DFT results

| formula | case | theory | remark | energy of the transition state less that on the clean surface, both relative to the gas [eV] |
|---|---|---|---|---|
| step HCOOH* → HCO* + OH* on the (321) surface of molybdenum precovered with 1.2 PhEt per nm² | 1.67 nm² cell, PhEt: ethylbenzene | optB88-vdW//rev-vdW-DF2 | the same calculation in rev-vdW-DF2 missed its lab check on clean surfaces' barriers; the clean surface's cell may differ in width | -0.10 |
| reaction Co(EtCp)2* → Co(EtCp)* + (EtCp)* on Si-terminated CoSi2(111) precovered with 16.1 Si per nm² | in-plane cell area 1.49 nm² | optB88-vdW//rev-vdW-DF2 | the same calculation in rev-vdW-DF2 missed its lab check on clean surfaces' barriers; DFT didn't follow the whole path; it binds differently on the clean surface; the clean surface's value is doubtful | -0.20 |